Computed values

When carbon-site silicon (Si_C) in hexagonal Y2CS (P6_3/mmc) (1 in 8) is calculated with DFT-r2SCAN, the theoretical gap between filled and empty levels is 0.000 eV.
When titanium-site tantalum (Ta_Ti) (site 3 of 3) in layered lithium trititanate (1 in 12) is calculated with DD-r²SCANH, the theoretical gap between filled and empty levels is 0.000 eV.
We ran DFT-HSE06 on selenium-site chlorine (Cl_Se) (site 1 of 2) in epsilon-indium monoselenide (P-6m2) (1 in 16) and found that its theoretical gap between filled and empty levels is 0.000 eV.
We ran DFT-HSE06 on a neutral rhenium-site vacancy (V_Re) in scheelite-type potassium perrhenate (24-atom cell) and found that its theoretical gap between filled and empty levels is 0.940 eV, its net spin moment of the cell is 3 μB and its largest spin moment on one atom is 0.565 μB.
When phosphorus-site silicon (Si_P) in cubic thorium(IV) phosphide (Th3P4) (I-43d) (1 in 16) is calculated with DFT-PBEsol, the theoretical gap between filled and empty levels is 0.000 eV.
When a neutral phosphorus-site vacancy (V_P) (site 1 of 2) in tetragonal AuSr8P5 (I-4) (28-atom cell) is calculated with DFT-HSE06, the theoretical gap between filled and empty levels is 0.000 eV, the net spin moment of the cell is 1 μB and the largest spin moment on one atom is 0.107 μB.
We ran DFT-PBEsol on copper-site cadmium (Cd_Cu) in orthorhombic SnAlCuSe4 (Imma) (1 in 4) and found that its theoretical gap between filled and empty levels is 0.000 eV.
We ran DFT (LDA) on In substituting for Hg (site 2 of 3) in CdHg3Te4 (R3m) (1 in 12) and found that its theoretical gap between filled and empty levels is 0.000 eV.
We ran DFT-PBEsol on monoclinic Al2In3As4Sb (C2) and found that its theoretical gap between filled and empty levels is 0.170 eV.
We ran DFT-HSE06 on triclinic Zn3Hg12Cd6Te19I2 (P1) (far pair) and found that its theoretical gap between filled and empty levels is 0.000 eV.
When a neutral Sr-on-Tl antisite (site 2 of 2) in SrTl2SnCl6 (R3) (30-atom cell) is calculated with DD-RSH-CAM, the theoretical gap between filled and empty levels is 2.760 eV, the net spin moment of the cell is 1 μB and the largest spin moment on one atom is 0.298 μB.
We ran HSE06+D3(BJ) on selenium-site bismuth (Bi_Se) (3-fold site) in orthorhombic TiSe5 (Cmcm) (3.33% Bi) and found that its theoretical gap between filled and empty levels is 0.000 eV.
When trigonal V2ErK3O8 (P-3m1) is calculated with DFT-HSE06, the theoretical gap between filled and empty levels is 5.067 eV and the largest spin moment on one atom is 2.957 μB.
We ran DFT (LDA) on a neutral fluorine interstitial (F_i) in trigonal TiZr2S2Se4 (P3m1) (36-atom cell) and found that its theoretical gap between filled and empty levels is 0.000 eV.
We ran PBE0 on Ir substituting for W in Ba3W2O9 (R-3c) (1 in 4) and found that its theoretical gap between filled and empty levels is 3.318 eV and its net spin moment of the cell is 3 μB.
We ran DFT-PBEsol on tetragonal Be4NaAs3 (P4/mmm) and found that its theoretical gap between filled and empty levels is 0.086 eV and its theoretical widest gap near the Fermi level is 0.234 eV.
We ran r²SCANh on Fe substituting for Si in Si2CN4 (Pc) (1 in 8) and found that its theoretical gap between filled and empty levels is 0.642 eV, its net spin moment of the cell is 4 μB and its largest spin moment on one atom is 3.895 μB.
When tellurium-site bromine (Br_Te) (6-fold site) in trigonal Bi3Te2S (P-3m1) (1 in 12) is calculated with r²SCAN+D3(BJ)-ATM, the theoretical gap between filled and empty levels is 0.000 eV.
We ran DFT (LDA) on nitrogen-site sulfur (S_N) (site 2 of 4) in triclinic In3N2P (P1) (1 in 16) and found that its theoretical gap between filled and empty levels is 0.000 eV.
We ran r²SCAN+rVV10 on tungsten-site nickel (Ni_W) in tetragonal tungsten trioxide (P4/ncc) (25% Ni) and found that its theoretical gap between filled and empty levels is 0.000 eV.
We ran DFT-r2SCAN on a neutral barium-site vacancy (V_Ba) (3-fold site) in triclinic SnGaBa2P (P-1) (30-atom cell) (remark: doubtful: the moment doesn't fit the electron count, so bands are partly filled on this k-mesh) and found that its theoretical gap between filled and empty levels is 0.000 eV.
We ran DFT-PBEsol on Pt substituting for Ag in Ag2ZnSnS4 (I-42m) (1 in 8) and found that its theoretical gap between filled and empty levels is 0.000 eV.
We ran DFT-HSE06 on magnesium-site silver (Ag_Mg) in pseudobrookite-type magnesium dititanate (1 in 6) and found that its theoretical gap between filled and empty levels is 2.164 eV, its net spin moment of the cell is 1 μB and its largest spin moment on one atom is 0.527 μB.
We ran DFT-r2SCAN on a neutral I vacancy in a sheet of YInI6 (32-atom cell) and found that its theoretical gap between filled and empty levels is 0.542 eV.
When zinc-site indium (In_Zn) (next to 1 S and 3 Te) in rhombohedral Zn3CdS2Te2 (R3m) (1 in 12) is calculated with DFT (LDA), the theoretical gap between filled and empty levels is 0.000 eV.
We ran SOGGA on chalcopyrite copper gallium diselenide (I-42d) and found that its theoretical gap between filled and empty levels is 0.128 eV.
We ran WC on a neutral Hg vacancy (site 4 of 7) in Hg7Se3Te4 (Cm) (42-atom cell) and found that its theoretical gap between filled and empty levels is 0.000 eV.
We ran rVV10 on orthorhombic BiLaTe (Pnma) and found that its theoretical gap between filled and empty levels is 0.159 eV.
We ran BEEF-vdW on triclinic Ga3In2P4Sb (P1) and found that its theoretical gap between filled and empty levels is 0.000 eV.
When phosphorus-site tellurium (Te_P) in a sheet of AlLiP2S6 (1 in 8) is calculated with sX-LDA, the theoretical gap between filled and empty levels is 1.156 eV, the net spin moment of the cell is 1 μB and the largest spin moment on one atom is 0.323 μB.
When nitrogen-site selenium (Se_N) in monoclinic Ga4NP2As (Pm) (1 in 4) is calculated with DFT (LDA), the theoretical gap between filled and empty levels is 0.000 eV.
When molybdenum-site silver (Ag_Mo) in layered hexagonal MoMgN2 (1 in 8) is calculated with DFT-HSE06 (remark: doubtful: the moment doesn't fit the electron count, so bands are partly filled on this k-mesh), the theoretical gap between filled and empty levels is 0.000 eV, the net spin moment of the cell is 3.444 μB and the largest spin moment on one atom is 0.411 μB.